{"compound": "Ag2InBS4", "space_group": "I-4", "system": "electrons", "method": "HSE06 + spin-orbit coupling", "thermopower at 300 K for a doping level of 1e+18 cm⁻³ [uV/K]": -298, "thermopower at 300 K for a doping level of 1e+19 cm⁻³ [uV/K]": -124, "thermopower at 300 K for a doping level of 1e+20 cm⁻³ [uV/K]": -33}
{"compound": "Ta2O5", "space_group": "Cm", "system": "at 300 K", "method": "r²SCAN", "heat-carrier mean free path (median) [nm]": 18, "median velocity of the phonons responsible for heat conduction [km s⁻¹]": 2.5, "median heat-carrier lifetime [ps]": 6.6}